First-principles data

Within GGA-PBEsol, K2Ca2PAs (P4mm) is found to have a lowest Γ-point phonon frequency excluding acoustic modes (imaginary reported as negative) of 50.02 cm-1, an average high-frequency dielectric constant of 5.740 and a static refractive index n(0) averaged over directions of 2.396. wurtzite-derived Zn₂PN₃ was studied in GGA-PBEsol, where its lowest Γ-point phonon frequency excluding acoustic modes (imaginary reported as negative) equals 127.5 cm-1, its directionally averaged lattice thermal conductivity κ_L at 300 K equals 29.11 W m-1 K-1 and its mean κ_lat of the monoisotopic crystal at T = 300 K equals 30.57 W m-1 K-1. Al5P4As (R3m) was studied in r²SCAN, where its lowest Γ-point phonon frequency excluding acoustic modes (imaginary reported as negative) equals 66.66 cm-1, its directionally averaged lattice thermal conductivity κ_L at 300 K equals 57.24 W m-1 K-1, its basal-plane (⊥ c) lattice thermal conductivity at T = 300 K equals 69.68 W m-1 K-1 and its mean κ_lat of the monoisotopic crystal at T = 300 K equals 57.24 W m-1 K-1. Within r²SCAN, ordered Ta₀.₅Nb₀.₅P (Pmm2, no. 25) (+1.5% biaxial strain in the (010) plane, other dimensions held) is found to have a lowest Γ-point phonon frequency excluding acoustic modes (imaginary reported as negative) of 81.33 cm-1. Within GGA-PBEsol, Nb₈Ni₃Ru (C2/m, no. 12) (-1% biaxial strain in the (001) plane) is found to have a lowest Γ-point phonon frequency excluding acoustic modes (imaginary reported as negative) of 87.17 cm-1. Within GGA-PBEsol, Rb₂TeS₂ (Cmc2₁, no. 36) (+3% biaxial strain in the (001) plane, other dimensions held) is found to have a lowest Γ-point phonon frequency excluding acoustic modes (imaginary reported as negative) of 39.23 cm-1. Within HSEsol, Nb₃V₂Cr (Cmmm, no. 65) (+3.6% biaxial strain in the (001) plane) is found to have a lowest Γ-point phonon frequency excluding acoustic modes (imaginary reported as negative) of 108.7 cm-1. Within r²SCAN, In₂AlPSb₂ (P3m1, no. 156) is found to have a lowest Γ-point phonon frequency excluding acoustic modes (imaginary reported as negative) of 35.37 cm-1. MgZnS2 (P3m1) (+2% uniaxial strain along [1-100]) was studied in GGA-PBEsol, where its lowest Γ-point phonon frequency excluding acoustic modes (imaginary reported as negative) equals 73.39 cm-1, its directionally averaged lattice thermal conductivity κ_L at 300 K equals 14.49 W m-1 K-1, its basal-plane (⊥ c) lattice thermal conductivity at T = 300 K equals 15.72 W m-1 K-1, its κ_ph ∥ c at 300 K equals 12.03 W m-1 K-1 and its mean κ_lat of the monoisotopic crystal at T = 300 K equals 15.05 W m-1 K-1. Within GGA-PBEsol, In₃GaAlAs₅ (Imm2, no. 44) is found to have a lowest Γ-point phonon frequency excluding acoustic modes (imaginary reported as negative) of 43.80 cm-1, a directionally averaged lattice thermal conductivity κ_L at 300 K of 13.05 W m-1 K-1 and a mean κ_lat of the monoisotopic crystal at T = 300 K of 13.08 W m-1 K-1. GaIn3As4 (P2/m) (at 3 GPa) was studied in GGA-PBEsol, where its lowest Γ-point phonon frequency excluding acoustic modes (imaginary reported as negative) equals 24.54 cm-1. Within GGA-PBEsol, tungsten disilicide (Fddd, no. 70) is found to have a lowest Γ-point phonon frequency excluding acoustic modes (imaginary reported as negative) of 160.5 cm-1. Within GGA-PBEsol, L12 TiPd₃ (Pm-3m, no. 221) (-0.75% biaxial strain in the (111) plane) is found to have a lowest Γ-point phonon frequency excluding acoustic modes (imaginary reported as negative) of 143.6 cm-1. AgScMnCl₆ (P312, no. 149) was studied in MACE-MPA-0 (machine-learned potential), where its lowest Γ-point phonon frequency excluding acoustic modes (imaginary reported as negative) equals 12.38 cm-1. Within GGA-PBEsol, Be₂Cd₂S₃Te (R3m, no. 160) is found to have a lowest Γ-point phonon frequency excluding acoustic modes (imaginary reported as negative) of 34.28 cm-1. LaNiCu₂ (R3m, no. 160) was studied in GGA-PBEsol, where its lowest Γ-point phonon frequency excluding acoustic modes (imaginary reported as negative) equals 68.35 cm-1, its e-ph resistivity at 300 K (I ∥ ab) equals 19.37 micro-ohm cm, its phonon-limited resistivity along the c axis at 300 K equals 53.54 micro-ohm cm, its electron-phonon coupling constant λ equals 0.275 and its electron mean free path at 300 K equals 7.203 nm. SrBi2O4 (R-3m) (+4.5% uniaxial strain along [11-20]) was studied in CHGNet 0.3.0+D3(BJ) (machine-learned potential), where its lowest Γ-point phonon frequency excluding acoustic modes (imaginary reported as negative) equals 40.98 cm-1. Within HSE06+D3(BJ), SnBrI₃ (P2₁, no. 4) (at 3 GPa) (remark: doubtful) is found to have a lowest Γ-point phonon frequency excluding acoustic modes (imaginary reported as negative) of 19.46 cm-1. Ti8Fe2ZnCd (I4/mmm) (+1.5% uniaxial strain along [001], other dimensions held) was studied in PET-OMat-S (machine-learned potential), where its lowest Γ-point phonon frequency excluding acoustic modes (imaginary reported as negative) equals 96.64 cm-1. ordered Sn₀.₁Ge₀.₃Si₀.₆ (Imm2, no. 44) (+3% biaxial strain in the (100) plane) was studied in r²SCAN (remark: doubtful: differences from other cells or methods may come from unequal k-meshes, smearings or other settings), where its lowest Γ-point phonon frequency excluding acoustic modes (imaginary reported as negative) equals 61.29 cm-1. Within r²SCAN, GaAlNP (P3m1) is found to have a lowest Γ-point phonon frequency excluding acoustic modes (imaginary reported as negative) of 116.5 cm-1. Within HSE, LaCuAu₂ (I4/mmm, no. 139) is found to have a lowest Γ-point phonon frequency excluding acoustic modes (imaginary reported as negative) of 49.29 cm-1. Within GGA-PBEsol, Ba₂Zn₂SiAl (P-6m2, no. 187) is found to have a lowest Γ-point phonon frequency excluding acoustic modes (imaginary reported as negative) of 60.69 cm-1, an e-ph resistivity at 300 K (I ∥ ab) of 36.94 micro-ohm cm, a phonon-limited resistivity along the c axis at 300 K of 510.8 micro-ohm cm, an electron-phonon coupling constant λ of 0.456 and an electron mean free path at 300 K of 4.469 nm. Within r²SCAN, K2BeGeCl6 (R3) is found to have a lowest Γ-point phonon frequency excluding acoustic modes (imaginary reported as negative) of 31.94 cm-1. Within r2SCAN+D4, ordered BaSe₀.₂₅Te₀.₇₅ (Pmmm, no. 47) is found to have a lowest Γ-point phonon frequency excluding acoustic modes (imaginary reported as negative) of 44.01 cm-1, an average high-frequency dielectric constant of 5.224 and a static refractive index n(0) averaged over directions of 2.286. Co3Ag2Ru3 (P3m1) was studied in PET-OMat-S (machine-learned potential) (remark: not the ground state), where its lowest Γ-point phonon frequency excluding acoustic modes (imaginary reported as negative) equals 36.75 cm-1. Ti5Mo (Cmmm) (on the lattice of V5Mo) was studied in HSE, where its lowest Γ-point phonon frequency excluding acoustic modes (imaginary reported as negative) equals 78.54 cm-1. Within r²SCAN, SnGe₆C (P3m1, no. 156) (+2.25% uniaxial strain along [0001]) is found to have a lowest Γ-point phonon frequency excluding acoustic modes (imaginary reported as negative) of 46.47 cm-1. NbNi₂Si₂ (I4/mmm, no. 139) was studied in DFT-LDA, where its lowest Γ-point phonon frequency excluding acoustic modes (imaginary reported as negative) equals 164.4 cm-1. YSc₂GaN₄ (Pm, no. 6) was studied in GGA-PBEsol, where its lowest Γ-point phonon frequency excluding acoustic modes (imaginary reported as negative) equals 83.83 cm-1, its average high-frequency dielectric constant equals 7.084 and its static refractive index n(0) averaged over directions equals 2.662. Within r²SCAN, AlB2PAs2 (Imm2) (+3.6% uniaxial strain along [010], other dimensions held) is found to have a lowest Γ-point phonon frequency excluding acoustic modes (imaginary reported as negative) of 160.3 cm-1. Cu₄Zn₂SiGeS₈ (Pm, no. 6) was studied in GGA-PBEsol, where its lowest Γ-point phonon frequency excluding acoustic modes (imaginary reported as negative) equals 62.04 cm-1.